First-principles data

According to SCAN, matlockite-type SrFI (on the lattice of BaFI) has a computed Eg of 4.65 eV.

According to GGA-PBEsol, NiPtAl₄ in P4/mmm has an atomic volume of 16.0 Å³/atom.